{"compound": "Ni2AgAuSe8", "space_group": "C2/m", "method": "DFT-LDA", "remark": "doubtful: it includes the strain energy of another functional's geometry", "formation energy [eV per atom]": -0.14}
{"compound": "TiHf5NiPt", "space_group": "Pmm2", "method": "optB86b-vdW", "remark": "doubtful: it includes the strain energy of another functional's geometry", "formation energy [eV per atom]": -0.31}
{"compound": "Ag₂Se₃Si", "space_group": "P2₁/c", "method": "MACE-MPA-0 (machine-learned potential)", "formation energy [eV per atom]": -0.28}
{"compound": "AgNaSiTe₄Zn", "space_group": "I4̄", "method": "SCAN+rVV10", "formation energy [eV per atom]": -0.27}
{"compound": "MoSnTi₂", "space_group": "P4₂/mmc", "method": "PET-OMat-S (machine-learned potential)", "formation energy [eV per atom]": -0.24}
{"compound": "Ni2In-type Mn₂Sn", "space_group": "P6₃/mmc", "system": "FM state", "method": "vdW-DF-C09", "remark": "doubtful: it includes the strain energy of another functional's geometry", "formation energy [eV per atom]": 0.27}
{"compound": "CaFeGe₂Ir", "space_group": "C2", "method": "HSE06 hybrid DFT", "remark": "doubtful: it includes the strain energy of another functional's geometry", "formation energy [eV per atom]": -0.52}
{"compound": "Ag₃Ni₄W", "space_group": "I4/mmm", "method": "optB88-vdW", "remark": "doubtful: it includes the strain energy of another functional's geometry", "formation energy [eV per atom]": 0.24}
{"compound": "Ir₂MgSn₂", "space_group": "Pmmn", "method": "HSE06 hybrid DFT", "remark": "doubtful: it includes the strain energy of another functional's geometry", "formation energy [eV per atom]": -0.44}
{"compound": "AgCoNi₅", "space_group": "R3m", "method": "SevenNet-0 (machine-learned potential)", "formation energy [eV per atom]": 0.14}
{"compound": "ordered Sr₀.₅Ca₀.₅O", "space_group": "P3̄m1", "method": "SCAN", "remark": "doubtful: it includes the strain energy of another functional's geometry", "formation energy [eV per atom]": -3.02}
{"compound": "PdSiTe", "space_group": "Pca2₁", "method": "PET-MAD-S 1.6 (machine-learned potential)", "formation energy [eV per atom]": -0.28}
{"compound": "HgPbSe₄Sn₂", "space_group": "Cmmm", "method": "r2SCAN meta-GGA", "formation energy [eV per atom]": -0.39}
{"compound": "L12 AgPt₃", "method": "BLYP", "formation energy [eV per atom]": 0.01}
{"compound": "Ni₇Re", "space_group": "P6̄m2", "method": "DFT-LDA", "formation energy [eV per atom]": 0.01}
{"compound": "O₈TiZn₆", "space_group": "Fm3̄m", "method": "HSE06 hybrid DFT", "formation energy [eV per atom]": -1.76}
{"compound": "Co₂Fe₃Mn₆Ni", "space_group": "Cm", "system": "Cm ordering, 33% unlike pairs", "method": "r2SCAN meta-GGA", "formation energy [eV per atom]": 0.47}
{"compound": "CuAl2GeO6", "space_group": "P-3m1", "method": "rev-vdW-DF2", "formation energy [eV per atom]": -2.10}
{"compound": "AgF₆Rb", "space_group": "R3̄", "method": "PBEsol+D3(BJ)", "formation energy [eV per atom]": -1.38}
{"compound": "As₃SnZn₂", "space_group": "Cm", "method": "GGA-PBEsol", "remark": "doubtful: it relaxed to a cell whose proportions differ from the given one's by over 8%", "formation energy [eV per atom]": -0.08}
{"compound": "Li₂MgS₄Si", "space_group": "Aem2", "method": "GGA-PBEsol", "formation energy [eV per atom]": -1.02}
{"compound": "HgGe2O5", "space_group": "P-1", "method": "vdW-DF2", "remark": "doubtful: it includes the strain energy of another functional's geometry", "formation energy [eV per atom]": -1.33}
{"compound": "S₂Se₂SnV", "space_group": "P3̄m1", "method": "rev-vdW-DF2", "formation energy [eV per atom]": -0.57}
{"compound": "Br₂I₂K₂Te", "space_group": "Pmmn", "method": "HSE06 hybrid DFT", "formation energy [eV per atom]": -1.15}